With HSE06, we obtain for tetragonal Nb$_2$In [I4/mmm] an electronic DOS in a window of about ±0.2 eV centered on the Fermi energy of 0.535 states/eV per atom and an average band velocity magnitude at E$_F$ of 4.879 10⁵ m/s.
With PBEsol+SOC, we obtain for C15 YIr$_2$ an electronic DOS in a window of about ±0.2 eV centered on the Fermi energy of 0.738 states/eV per atom.
With LDA, we obtain for rhombohedral TaSe$_2$ [R-3m] (+3% (0001) biaxial strain) an electronic DOS in a window of about ±0.2 eV centered on the Fermi energy of 0.652 states/eV per atom and an average band velocity magnitude at E$_F$ of 4.241 10⁵ m/s.
Calculations on tetragonal AlHf$_4$N$_4$ [I4/m] (under 4 GPa) with HSEsol+SOC yield an electronic DOS in a window of about ±0.2 eV centered on the Fermi energy of 0.349 states/eV per atom.